DFT results

fcc krypton in Fm3̄m, #225 | r2SCAN+D3(BJ) (remark: doubtful) | hole mass (harmonic mean over directions): 2.059 m_e